Calculated properties

At the r2SCAN+rVV10 level, HfZr3BN3 (space group Pm-3m) shows a bulk modulus of 243 GPa.